First-principles data

LiSrRuF6 [P312]
functional: r2SCAN
fully spin-polarised energy range at the top of the valence band: 0.41 eV
absolute difference between majority- and minority-spin CBM energies: 1.56 eV

Cl6 Mg1 Mn1 Na1 [#15]
functional: r2SCAN+U
fully spin-polarised energy range at the top of the valence band: 0.42 eV
absolute difference between majority- and minority-spin CBM energies: 2.65 eV